Calculated properties

With DFT (r2SCAN), we obtain for a Ga atom (with a share of the trapped electrons; neighbours O at 1.87, 1.93 and 1.98 Å; nearest metal Zn at 2.39 Å; 4.47 Å from the defect) at interstitial H (charge -1; as a hydroxyl; nearest metals Ga at 2.4 Å, Zn at 2.5 Å, Zn at 2.6 Å, In at 2.7 Å and In at 2.8 Å) in InGaZnO4 quenched into the amorphous state at 3 K ps⁻¹ (remark: not checked against measurements; a learned potential made the glass; metals trap two of the electrons, and in HSE06 such forms are almost never as stable as charge +1; includes a lasting rearrangement of the glass; without the cell's charged background, about 0.2 eV higher per unit of positive charge; with the core hole its sign may differ) an initial-state Ga 1s binding-energy shift (relative to its element's mean in the defect-free film) of 0.30 eV and an initial-state Ga 1s binding-energy shift (relative to the same atom without the defect) of -0.02 eV.